Relaxed structures from a DFT study of these cases:
- an N dangling bond (backed by three Ga) with Se in place of the N near the interface of Si3N4 on the polar faces of Al0.25Ga0.75N
- an N dangling bond (backed by three Ga) near the interface of Si3N4 on the polar faces of Al0.25Ga0.75N

They can include metastable forms and reference structures, such as a clean host or a free molecule. Learned potentials proposed many of the starting structures, and made any amorphous part.

A periodic cell (Al20Ga55H20N145SeSi50, charge +1, net moment 1 μB), relaxed in HSE06:
291
Lattice="11.4786 0 0 -0.4415 11.4701 0 -0.3003 -0.2072 23.7841" pbc="T T T"
H 7.226 10.457 0.022
Se 8.2 7.464 0.283
N 10.191 1.208 0.469
N 0.074 6.625 0.507
N 9.182 4.379 0.667
N 6.971 2.018 0.79
N 3.816 2.719 0.824
N 0.748 3.529 0.826
N 6.034 5.004 0.76
N 2.069 8.92 0.848
N 10.577 9.747 0.827
N 4.287 11.091 0.774
N 3.092 5.805 0.948
N 5.125 8.079 0.93
N 1.631 0.446 0.951
N 7.435 10.516 1.007
Ga 8.738 2.478 1.245
Ga 10.294 7.911 1.323
Al 9.236 10.998 1.336
Ga 6.495 0.34 1.448
Ga 3.348 0.916 1.444
Al 0.397 1.696 1.361
Ga 5.644 3.191 1.407
Ga 10.953 4.874 1.389
Ga 1.803 7.056 1.375
Al 0.834 10.236 1.441
Ga 2.569 4.1 1.457
Ga 7.772 5.409 1.46
Al 4.738 6.279 1.462
Ga 3.818 9.37 1.52
Ga 6.8 8.792 1.571
N 9.21 10.95 3.242
N 0.343 1.769 3.273
N 8.777 2.524 3.25
N 10.953 4.858 3.299
N 10.094 7.855 3.254
N 0.847 10.095 3.338
N 6.505 0.226 3.383
N 3.479 0.97 3.386
N 5.645 3.333 3.361
N 2.563 4.066 3.401
N 7.809 5.551 3.353
N 4.809 6.342 3.377
N 1.72 7.126 3.367
N 6.917 8.642 3.446
N 3.872 9.342 3.435
Ga 1.674 0.466 3.933
Ga 6.983 2.033 3.946
Al 3.024 5.838 3.93
Ga 8.312 7.36 3.937
Ga 10.532 9.667 3.937
Ga 10.087 1.257 3.952
Ga 3.887 2.768 4.002
Ga 0.794 3.531 3.97
Ga 9.202 4.29 3.956
Al 6.061 5.066 3.986
Ga -0.043 6.613 3.992
Al 5.184 8.09 4.028
Al 2.117 8.867 4.014
Ga 7.439 10.466 3.989
Ga 4.324 11.162 4.055
N 1.683 0.47 5.898
N 10.086 1.236 5.897
N 6.977 1.969 5.907
N 3.884 2.76 5.936
N 0.764 3.553 5.919
N 9.242 4.309 5.896
N 6.096 5.053 5.861
N 2.986 5.851 5.85
N -0.045 6.568 5.934
N 8.323 7.371 5.877
N 5.179 8.138 5.897
N 2.15 8.86 5.906
N 10.522 9.658 5.879
N 7.41 10.466 5.927
N 4.356 11.14 5.996
Al 6.535 0.223 6.544
Ga 8.752 2.507 6.521
Ga 5.657 3.268 6.543
Ga 2.558 4.06 6.531
Al 10.973 4.809 6.526
Ga 7.864 5.571 6.494
Ga 4.761 6.328 6.524
Al 1.709 7.101 6.498
Ga 10.097 7.88 6.53
Ga 6.966 8.65 6.505
Al 3.882 9.373 6.534
Ga 3.441 0.974 6.577
Ga 0.375 1.747 6.566
Ga 0.819 10.155 6.557
Ga 9.201 10.925 6.551
N 6.53 0.22 8.442
N 10.984 4.795 8.418
N 7.821 5.56 8.426
N 1.717 7.098 8.383
N 6.941 8.628 8.444
N 3.915 9.332 8.419
N 3.416 1.005 8.532
N 0.41 1.705 8.53
N 8.751 2.507 8.457
N 5.625 3.288 8.494
N 2.604 4.012 8.486
N 4.819 6.319 8.476
N 10.096 7.913 8.468
N 0.838 10.195 8.524
N 9.205 10.918 8.496
Ga 9.192 4.316 9.031
Ga -0.048 6.607 9.027
Ga 8.307 7.363 9.021
Al 5.217 8.093 9.033
Ga 10.081 1.24 9.113
Ga 6.975 2.003 9.098
Al 3.891 2.762 9.109
Ga 0.836 3.52 9.136
Al 6.101 5.038 9.053
Ga 3.014 5.819 9.095
Ga 2.147 8.86 9.114
Ga 7.42 10.411 9.088
Ga 4.303 11.137 9.072
Al 1.71 0.457 9.174
Ga 10.551 9.696 9.194
N 6.126 5.001 10.944
N -0.023 6.643 10.949
N 8.339 7.38 10.926
N 5.21 8.085 10.919
N 3.899 2.765 11.006
N 9.191 4.313 10.952
N 2.962 5.842 11.039
N 7.428 10.409 11.048
N 4.262 11.047 11.009
N 1.684 0.453 11.096
N 10.065 1.295 11.053
N 7.035 1.98 11.064
N 0.816 3.498 11.129
N 2.175 8.806 11.078
N 10.553 9.754 11.21
Ga 10.964 4.865 11.525
Ga 6.463 0.165 11.594
Al 0.349 1.709 11.65
Al 8.783 2.578 11.578
Ga 5.667 3.228 11.629
Ga 7.857 5.618 11.584
Ga 4.78 6.271 11.559
Ga 10.095 7.9 11.605
Ga 6.981 8.595 11.568
Al 3.924 9.263 11.604
Ga 3.474 0.967 11.709
Al 1.666 7.071 11.675
Ga 2.602 4.058 11.783
Ga 9.128 11.027 11.755
Ga 0.94 10.116 11.864
H 0.229 1.508 13.228
H 3.725 1.122 13.293
N 6.1 0.012 13.427
N 8.942 2.941 13.384
N 10.796 5.194 13.452
N 8.077 5.762 13.498
N 5.013 6.097 13.455
N 1.39 7.149 13.548
N 9.989 7.808 13.497
N 6.979 8.273 13.455
N 4.057 8.68 13.556
N 5.578 3.132 13.731
N 2.958 4.271 13.658
N 9.024 -0.001 13.806
N 1.577 9.825 13.812
H 6.549 3.384 13.943
H -0.016 4.529 13.871
Si 9.153 4.56 13.929
H 4.262 9.613 13.946
Si 8.394 7.403 14.005
Si 5.489 7.607 14.04
Si -0.216 6.833 14.109
Si 4.558 4.644 14.213
H 0.456 2.647 14.297
Si 2.383 8.339 14.311
Si 5.613 1.345 14.449
H 9.322 10.977 14.355
Si 6.961 11.187 14.488
Si 8.844 1.72 14.566
N 0.563 3.383 15.005
Si 2.183 3.896 15.12
Si 0.904 10.6 15.104
N 7.266 1.382 15.152
N 1.533 0.801 15.375
N 10.679 10.648 15.526
N 9.21 4.312 15.596
N 3.378 2.736 15.707
N 8.465 7.845 15.716
N 4.667 0.467 15.769
N 10.105 1.834 15.766
N 5.691 7.648 15.754
N 6.597 10.175 15.793
N 4.712 4.829 15.946
N -0.383 6.781 15.863
Si 10.624 3.454 16.017
N 2.81 8.042 16.007
Si -0.09 0.806 16.126
Si 3.033 1.173 16.136
H 9.053 5.105 16.201
N 1.957 5.246 16.25
Si 7.037 8.583 16.286
Si 9.81 7.574 16.741
Si 4.375 7.926 16.743
N 1.288 10.019 16.746
Si 4.545 3.337 16.836
Si 5.273 10.862 16.771
H 6.423 2.046 16.924
Si 0.502 5.745 16.993
Si 3.45 5.387 17.051
Si -0.361 10.194 17.14
Si 2.516 9.161 17.437
N 4.249 9.572 17.378
N 11.076 4.209 17.461
N 5.698 2.352 17.58
H 6.812 6.047 17.704
N 2.596 1.341 17.782
N 10.305 8.909 17.783
N -0.142 0.306 17.857
N 9.41 6.428 17.945
N 4.063 6.697 17.95
N 6.847 0.113 18.038
N 7.089 8.761 18.009
N 3.508 4 18.06
H 2.017 0.615 18.172
N 0.619 6.748 18.426
H 8.769 2.137 18.501
Si 7.942 5.979 18.644
Si 7.379 10.356 18.724
Si 2.689 2.716 18.782
Si 10.081 3.884 18.898
Si 5.904 1.275 19.008
N 9.661 2.204 18.982
N 8.373 4.426 19.208
Si 10.591 6.504 19.213
N 2.127 8.842 19.183
Si 10.375 0.68 19.27
N 8.986 10.664 19.366
Si 10.126 9.295 19.474
Si 6.511 8.119 19.562
Si 4.283 6.264 19.661
N 4.994 -0.091 19.823
N 1.327 3.015 19.824
Si 1.623 7.258 19.77
N 3.848 2.27 19.949
N 10.962 4.971 19.917
N 5.438 4.897 20.026
N 2.577 5.851 20.115
N 7.504 6.85 20.107
N 4.909 7.919 20.123
N 6.411 2.472 20.229
N 9.912 7.77 20.163
N 6.668 9.743 20.178
Si 7.115 4.04 20.292
N 2.151 0.306 20.361
N -0.016 9.878 20.441
Si 1.728 10.052 20.421
Si 1.154 4.646 20.452
Si 3.784 0.722 20.646
Si 4.905 3.356 20.601
Si 4.772 9.718 20.65
Si 1.14 1.587 20.901
H -0.373 10.696 20.949
N 10.997 0.925 20.999
Si 8.729 7.291 21.281
H 0.174 8.215 21.338
N 0.72 7.356 21.383
N 3.147 9.87 21.531
Si 7.221 10.167 21.757
N 8.365 0.302 22.02
N 7.351 4.318 22.034
N 8.29 8.789 22.106
N 0.809 4.812 22.168
N 9.598 5.982 22.157
N 4.075 0.935 22.325
H 7.569 0.873 22.327
N 4.5 3.632 22.251
N 5.534 10.135 22.265
Si 9.829 1.26 22.373
N 1.672 2.281 22.392
N 10.122 3.029 22.371
H 5.446 6.129 22.391
Si -0.121 6.222 22.467
Si 8.966 4.378 22.674
Si 5.748 4.739 22.782
Si 4.039 10.826 22.809
Si 3.419 2.405 22.887
Si 0.384 3.343 22.887
H 1.851 8.709 23.613
H 10.268 9.539 23.59
H 4.868 7.92 23.696

A periodic cell (Al20Ga55H20N145SeSi50), relaxed in HSE06:
291
Lattice="11.4786 0 0 -0.4415 11.4701 0 -0.3003 -0.2072 23.7841" pbc="T T T"
H 7.25 10.364 0.012
Se 8.18 7.37 0.346
N 10.188 1.197 0.462
N 0.077 6.612 0.522
N 9.18 4.357 0.68
N 6.969 2.002 0.811
N 3.81 2.708 0.828
N 0.748 3.52 0.829
N 6.031 4.979 0.785
N 2.071 8.907 0.848
N 10.565 9.719 0.824
N 4.288 11.082 0.768
N 5.125 8.062 0.941
N 1.626 0.43 0.957
N 3.092 5.793 0.973
N 7.432 10.479 1.001
Ga 8.74 2.467 1.232
Ga 10.262 7.884 1.323
Al 9.228 10.975 1.317
Ga 6.505 0.309 1.429
Ga 3.348 0.899 1.433
Al 0.389 1.683 1.351
Ga 5.641 3.174 1.414
Ga 10.945 4.862 1.391
Ga 1.797 7.045 1.379
Al 0.82 10.215 1.425
Ga 2.564 4.085 1.46
Ga 7.777 5.399 1.504
Al 4.744 6.262 1.471
Ga 3.822 9.359 1.51
Ga 6.817 8.749 1.58
N 9.206 10.935 3.237
N 0.34 1.756 3.271
N 8.777 2.507 3.254
N 10.95 4.842 3.307
N 10.09 7.838 3.269
N 0.84 10.078 3.332
N 6.505 0.207 3.378
N 3.476 0.954 3.384
N 5.638 3.315 3.374
N 2.559 4.05 3.409
N 7.805 5.514 3.404
N 4.81 6.326 3.391
N 1.718 7.113 3.376
N 3.868 9.328 3.434
N 6.913 8.626 3.466
Ga 1.669 0.449 3.919
Ga 10.083 1.239 3.945
Ga 6.983 2.014 3.936
Al 3.023 5.824 3.926
Ga 8.306 7.336 3.94
Ga 10.526 9.649 3.93
Ga 3.882 2.749 4.001
Ga 0.789 3.517 3.968
Ga 9.201 4.267 3.968
Al 6.058 5.045 4.001
Ga -0.048 6.6 3.993
Al 5.181 8.077 4.03
Al 2.114 8.855 4.008
Ga 7.437 10.448 3.983
Ga 4.325 11.147 4.046
N 1.679 0.458 5.893
N 10.085 1.223 5.897
N 6.975 1.955 5.908
N 3.879 2.746 5.94
N 0.761 3.54 5.922
N 9.243 4.293 5.912
N 6.088 5.038 5.878
N 2.982 5.839 5.853
N -0.048 6.555 5.94
N 8.32 7.358 5.887
N 5.173 8.127 5.903
N 2.146 8.85 5.906
N 10.519 9.646 5.879
N 7.408 10.455 5.929
N 4.354 11.128 5.994
Al 6.533 0.211 6.54
Ga 8.749 2.492 6.521
Ga 5.654 3.252 6.543
Ga 2.555 4.048 6.528
Al 10.972 4.797 6.529
Ga 7.862 5.557 6.493
Ga 4.755 6.317 6.526
Al 1.706 7.091 6.494
Ga 10.094 7.869 6.528
Ga 6.963 8.639 6.501
Al 3.878 9.364 6.531
Ga 9.198 10.913 6.547
Ga 3.436 0.961 6.572
Ga 0.372 1.734 6.561
Ga 0.814 10.144 6.551
N 6.527 0.212 8.441
N 10.984 4.787 8.422
N 7.819 5.551 8.43
N 1.716 7.091 8.382
N 6.938 8.621 8.445
N 3.912 9.326 8.418
N 3.412 0.997 8.531
N 0.407 1.697 8.53
N 8.748 2.497 8.459
N 5.622 3.279 8.497
N 2.602 4.004 8.486
N 4.816 6.312 8.48
N 10.094 7.906 8.469
N 0.835 10.187 8.521
N 9.202 10.911 8.496
Ga 9.19 4.308 9.029
Ga -0.049 6.6 9.026
Ga 8.304 7.355 9.017
Al 5.214 8.087 9.03
Ga 10.079 1.231 9.112
Ga 6.972 1.995 9.097
Al 3.888 2.754 9.107
Ga 0.835 3.512 9.135
Al 6.099 5.03 9.052
Ga 3.011 5.812 9.094
Ga 2.144 8.853 9.111
Ga 7.418 10.404 9.086
Ga 4.301 11.13 9.07
Al 1.707 0.449 9.171
Ga 10.549 9.688 9.192
N 6.124 4.997 10.945
N -0.023 6.639 10.948
N 8.338 7.377 10.924
N 5.208 8.083 10.917
N 3.897 2.761 11.004
N 9.19 4.311 10.951
N 2.96 5.839 11.038
N 7.426 10.407 11.048
N 4.26 11.043 11.008
N 1.68 0.447 11.091
N 10.063 1.292 11.053
N 7.034 1.977 11.064
N 0.815 3.493 11.13
N 2.173 8.803 11.076
N 10.551 9.75 11.209
Ga 10.963 4.863 11.526
Ga 6.461 0.164 11.593
Al 0.348 1.705 11.649
Al 8.782 2.577 11.577
Ga 5.664 3.225 11.629
Ga 7.856 5.616 11.584
Ga 4.778 6.269 11.557
Ga 10.092 7.896 11.603
Ga 6.979 8.592 11.565
Al 3.922 9.261 11.603
Ga 3.469 0.962 11.708
Al 1.664 7.069 11.675
Ga 2.601 4.055 11.782
Ga 9.126 11.024 11.757
Ga 0.938 10.112 11.868
H 0.231 1.504 13.226
H 3.699 1.115 13.288
N 6.101 0.025 13.426
N 8.944 2.945 13.381
N 10.796 5.197 13.451
N 8.077 5.765 13.496
N 5.012 6.103 13.452
N 1.389 7.154 13.546
N 9.987 7.809 13.493
N 6.979 8.274 13.451
N 4.056 8.685 13.553
N 5.577 3.137 13.73
N 2.956 4.277 13.654
N 9.026 0.002 13.804
N 1.573 9.828 13.811
H 6.548 3.392 13.939
H -0.016 4.534 13.874
Si 9.154 4.564 13.93
H 4.261 9.617 13.944
Si 8.393 7.407 14.008
Si 5.488 7.612 14.041
Si -0.217 6.838 14.112
Si 4.555 4.652 14.213
H 0.459 2.651 14.3
Si 2.382 8.343 14.313
H 9.325 10.982 14.357
Si 5.622 1.355 14.457
Si 6.962 11.194 14.488
Si 8.851 1.726 14.565
N 0.563 3.392 15.002
N 7.273 1.39 15.149
Si 2.183 3.906 15.12
Si 0.905 10.606 15.107
N 1.539 0.807 15.372
N 10.681 10.658 15.526
N 9.21 4.316 15.596
N 3.38 2.747 15.702
N 8.466 7.852 15.713
N 4.67 0.481 15.766
N 10.112 1.841 15.759
N 5.692 7.658 15.751
N 6.594 10.181 15.786
N 4.709 4.842 15.942
N -0.383 6.79 15.862
Si 10.626 3.461 16.02
N 2.812 8.049 16.003
Si -0.083 0.814 16.129
Si 3.036 1.185 16.136
H 9.046 5.104 16.207
N 1.957 5.256 16.243
Si 7.039 8.591 16.288
Si 9.811 7.586 16.748
Si 4.377 7.937 16.744
N 1.287 10.024 16.743
Si 4.543 3.353 16.835
Si 5.275 10.874 16.772
H 6.426 2.067 16.925
Si 0.504 5.753 16.994
Si 3.447 5.401 17.052
Si -0.363 10.205 17.146
Si 2.514 9.167 17.441
N 4.246 9.584 17.369
N 11.079 4.218 17.458
N 5.699 2.374 17.575
H 6.819 6.075 17.745
N 2.604 1.357 17.781
N 10.302 8.922 17.784
N -0.129 0.325 17.852
N 9.414 6.429 17.94
N 4.061 6.71 17.948
N 6.842 0.135 18.02
N 7.09 8.777 18.002
N 3.505 4.012 18.055
H 2.037 0.625 18.179
N 0.631 6.751 18.421
H 8.74 2.161 18.544
Si 7.953 6.016 18.683
Si 7.372 10.376 18.711
Si 2.692 2.731 18.787
Si 10.08 3.899 18.902
Si 5.903 1.294 19.005
N 9.661 2.221 18.965
N 8.378 4.45 19.226
Si 10.601 6.508 19.208
N 2.122 8.852 19.179
Si 10.371 0.694 19.261
N 8.981 10.688 19.324
Si 10.113 9.306 19.491
Si 6.519 8.146 19.572
Si 4.292 6.289 19.668
N 4.99 -0.057 19.807
N 1.328 3.029 19.822
Si 1.624 7.269 19.777
N 10.973 4.978 19.915
N 3.845 2.294 19.959
N 5.44 4.918 20.031
N 2.584 5.865 20.117
N 7.53 6.903 20.129
N 9.953 7.765 20.147
N 4.912 7.935 20.116
N 6.413 2.494 20.224
N 6.636 9.783 20.153
Si 7.119 4.064 20.306
N 2.153 0.323 20.355
N -0.014 9.902 20.431
Si 1.731 10.067 20.419
Si 1.159 4.658 20.457
Si 3.784 0.737 20.65
Si 4.907 3.376 20.607
Si 4.804 9.754 20.647
Si 1.138 1.6 20.897
N 10.996 0.947 20.985
H -0.373 10.705 20.958
Si 8.753 7.431 21.312
H 0.176 8.22 21.345
N 0.735 7.369 21.397
N 3.159 9.893 21.515
Si 7.308 10.17 21.722
N 8.361 0.363 21.968
N 7.352 4.325 22.047
N 8.396 8.93 22.026
H 7.548 0.934 22.21
N 0.815 4.822 22.172
N 9.605 6.017 22.164
N 5.561 10.166 22.25
N 4.078 0.944 22.328
N 4.505 3.639 22.26
Si 9.816 1.28 22.354
N 1.672 2.288 22.391
N 10.126 3.049 22.373
H 5.442 6.125 22.421
Si -0.128 6.23 22.471
Si 8.971 4.415 22.682
Si 5.756 4.737 22.808
Si 4.068 10.831 22.798
Si 3.42 2.409 22.889
Si 0.382 3.351 22.886
H 1.851 8.689 23.613
H 10.193 9.491 23.585
H 4.883 7.901 23.707
